LaCu3Pt2 [P6/mmm] by PBEsol → cell volume per atom 16.4 Å3/atom
NaYAsBr [R3m], (11-20) slab, 16.5 Å film by r2SCAN+rVV10 (remark: doubtful: it includes the strain energy of another functional's geometry) → γ_surf 0.87 J/m2